DFT results

GaAs, point defect W_i, charge +2, spin 1, about C3v symmetry, nucleus: As with 4 Ga at 2.46 to 2.55 Å and 1 W at 2.85 Å, 2.85 Å from the atom with the most spin, mean of 3 alike; r²SCAN on HSE06 geometries; quadrupole coupling constant e²qQ/h of ⁷⁵As 59.2 MHz; local spin population from Voronoi analysis 0.022 electrons
wurtzite GaN (space group P63mc), As on N's site next to Li on Ga's site, charge -1, spin 1/2, about C3v symmetry, nucleus: As with 3 Ga at 2.30 Å and 1 Li at 2.39 Å, part of the defect and with the most spin; PBEsol on HSE06 geometries; quadrupole coupling constant e²qQ/h of ⁷⁵As 148 MHz; local spin population from Voronoi analysis 0.385 electrons
rutile GeO2 (space group P42/mnm), As on Ge's site next to interstitial H, charge +1, spin 1/2, about C1 symmetry, nucleus: As with 6 O at 1.80 to 2.21 Å, part of the defect and with the most spin; r²SCAN on HSE06 geometries (remark: this charge is never the stable one); quadrupole coupling constant e²qQ/h of ⁷⁵As -45.9 MHz; local spin population from Voronoi analysis 0.307 electrons